{"compound": "Y2InC", "space_group": "P63/mmc", "method": "DFT (r2SCAN)", "electric field gradient (EFG) Vzz at yttrium nuclei [×10²¹ V/m²]": 1.40, "EFG asymmetry (Y)": 0.00, "electric field gradient (EFG) Vzz at indium nuclei [×10²¹ V/m²]": -33.5, "EFG asymmetry (In)": 0.00, "magnitude of the In quadrupole coupling constant [MHz]": 625, "highest ν_NQR(In) [MHz]": 104}
{"compound": "ScZr4P5", "space_group": "I4/mmm", "method": "DFT (r2SCAN)", "formation energy [eV per atom]": -1.56}
{"compound": "Ag4BiSb", "space_group": "F-43m", "method": "DFT (r2SCAN)", "crystal density [g/cc]": 9.93}
{"compound": "Rb2KZnCl5", "space_group": "I4/mcm", "method": "r2SCAN+rVV10", "average volume per atom [Å^3/atom]": 28.7}
{"compound": "U2PuO6", "space_group": "Immm", "method": "r2SCAN+U", "absolute local spin moment on U including SOC [μ_B]": 1.52, "absolute local spin moment on Pu including SOC [μ_B]": 3.58}
{"compound": "Ru2CrAl", "space_group": "P4/mmm", "method": "DFT (r2SCAN)", "wavelength of the dip in reflectivity [nm]": 460, "reflectance at the local minimum of the reflection spectrum [%]": 56}
{"compound": "Sr2ZnCoO2S2", "space_group": "P3m1", "method": "DFT (r2SCAN)", "mean Co spin moment together with the spin it induces in its surroundings [μ_B]": 3}
{"compound": "Y2Ni4Sn3", "space_group": "Cmce", "method": "DFT (r2SCAN)", "nearest-neighbour Ni–Sn distance [Å]": 2.56, "nearest-neighbour Y–Ni distance [Å]": 2.79}